Computed values

Task: estimate the PBEsol result for a neutral Cu monovacancy (V_Cu) (site 4 of 7) in Cu₁₃Pd₂ in P1̄ (30-atom simulation cell).
Answer: N(E) within ~0.4 eV of EF 0.323 states/eV per atom

Task: estimate the PBEsol result for a neutral Ni-on-Sc antisite (Ni_Sc) (next to 12 Ni and 4 Sc) in InNi₈Sc₃ in R3m (36-atom simulation cell) (remark: doubtful: it relaxed to a cell whose proportions differ from the given one's by over 8%).
Answer: N(E) within ~0.4 eV of EF 0.854 states/eV per atom

Task: estimate the rMS-RPBEl result for RuSrSi₃ in I4mm.
Answer: N(E) within ~0.4 eV of EF 0.489 states/eV per atom

Task: estimate the HSE12s result for Sn substituting for Ti in TiS in P-6m2 (1 in 18).
Answer: N(E) within ~0.4 eV of EF 0.186 states/eV per atom